First-principles data

With r2SCAN, we obtain for a neutral missing O atom in Sr8V6O19 [C2/m] (O-rich chemical potentials) an E_form of 3.85 eV. Calculations on a neutral missing N atom in MgGa2SnN4 [I-42m] (N-rich chemical potentials) with r2SCAN yield an E_form of 2.36 eV. Calculations on a neutral missing Te atom in stannite Cu2CdGeTe4 (Te-rich chemical potentials) with r2SCAN+rVV10 yield an E_form of 2.04 eV. With r2SCAN+rVV10, we obtain for a neutral missing Cd atom in ordered Mg0.5Cd0.5Te [P-4m2] (Cd-rich chemical potentials) an E_form of 3.34 eV.